Calculated properties

Calculations on C16H13BN2 (P21) with r2SCAN+rVV10 yield an atomic volume of 9.1 Å3/atom.
Calculations on HfP2Rh2 (P-3m1) with DFT (r2SCAN) yield an atomic volume of 15.5 Å3/atom.